pristine TiN (100) facet, C atom (bonded to 3 H and B, and to Ti of the surface; one of 2 alike) of intact adsorbed BMe3, coverage 0.86 per nm² / r2SCAN+rVV10 / shortest bond length C-H 1.09 Å / longest bond length C-H 1.10 Å / bond length C-B 1.67 Å / bond length C-Ti (to the surface) 2.46 Å / height above the adsorbate-free surface's top heavy atom 2.3 Å
hydroxylated bixbyite Y₂O₃(111) substrate with 3.1 × 10¹⁴ bridging OH groups/cm², C atom (in C2H5Zn; bonded to 3 H and C) of the adsorbed product of the step O-H* + ZnEt2 → O-ZnEt* + C2H6, coverage 0.52 per nm² / r2SCAN+rVV10 (remark: the product may have lower forms) / shortest bond length C-H 1.09 Å / longest bond length C-H 1.10 Å / bond length C-C 1.53 Å / height above the adsorbate-free surface's top heavy atom 2.8 Å
bare monoclinic HfO2(001), C atom (bonded to 2 H, C and Ga, and to Hf of the surface) of intact adsorbed GaEt3, coverage 0.95 per nm² / r2SCAN+rVV10 (remark: the surface is metastable, as it has a lower form) / shortest bond length C-H 1.10 Å / longest bond length C-H 1.11 Å / bond length C-C 1.53 Å / bond length C-Ga 2.13 Å / bond length C-Hf (to the surface) 2.53 Å / height above the adsorbate-free surface's top heavy atom 1.4 Å
p(2×2) asymmetric-dimer reconstruction of clean Ge(100), C atom (in C2H6N; bonded to 3 H and N; one of 2 alike) of the adsorbed product of the step Ta(NMe2)5 → Ta(NMe2)4* + NMe2*, coverage 0.78 per nm² / r2SCAN+rVV10 (remark: the product may have lower forms) / shortest bond length C-H 1.09 Å / longest bond length C-H 1.11 Å / bond length C-N 1.45 Å / height above the adsorbate-free surface's top heavy atom 2.0 Å
bare β-Ga2O3(010), C atom (in C4H10Al; bonded to 3 H and C; 2.5 Å above the adsorbate-free surface's top heavy atom) of reacted AlEt3 (split into C4H10Al (on Ga and O) and C2H5 (on Ga)), coverage 0.73 per nm² / r2SCAN+rVV10 (remark: the surface is metastable, as it has a lower form; other products may be lower) / shortest bond length C-H 1.09 Å / longest bond length C-H 1.10 Å / bond length C-C 1.54 Å
bare Ir(111) surface, C atom (bonded to 2 H, N and C; one of 2 alike) of intact adsorbed HNEt2, coverage 0.98 per nm² / r2SCAN+rVV10 / shortest bond length C-H 1.09 Å / longest bond length C-H 1.10 Å / bond length C-N 1.49 Å / bond length C-C 1.52 Å / height above the adsorbate-free surface's top heavy atom 3.0 Å
bare Mo(110) surface, C atom (bonded to 3 H and N; C-N 1.45 Å) of intact adsorbed Mo(NMe2)4, coverage 0.89 per nm² / r2SCAN+rVV10 (remark: partly dissociated, with a bond stretched by over 18%) / shortest bond length C-H 1.10 Å / longest bond length C-H 1.11 Å / height above the adsorbate-free surface's top heavy atom 4.7 Å
clean (101)-oriented anatase-type TiO₂ surface, C atom (in CH3Al; bonded to 3 H and Al) of the adsorbed product of the step AlMe2* → AlMe* + Me* (earlier: AlMe3 monomer dissociates at its bond to Me), coverage 0.86 per nm² / r2SCAN+rVV10 (remark: the product may have lower forms) / shortest bond length C-H 1.09 Å / longest bond length C-H 1.10 Å / bond length C-Al 1.95 Å / height above the adsorbate-free surface's top heavy atom 2.0 Å